compound & case & method & remark & 200 °C forward rate constant, log10(k/s⁻¹) & 300 °C forward rate constant, log10(k/s⁻¹) & 400 °C forward rate constant, log10(k/s⁻¹) & log10 kb (s⁻¹ per site, unit coverages) at 300 °C \\
\hline
O loss from adsorbed HCOOH to give CHOH* and O* on Rh(111) after preadsorption of 1.3 C5H5 per nm² & slab cell with a surface area of 1.57 nm² & harmonic transition-state theory on optB88-vdW//rev-vdW-DF2 & the same calculation in rev-vdW-DF2 missed its lab check on clean surfaces' barriers & 2.2 & 3.9 & 5.1 & 5.9 \\